First-principles data

- La2Pd2Ag (Cmmm): PBEsol energy of formation -0.63 eV per atom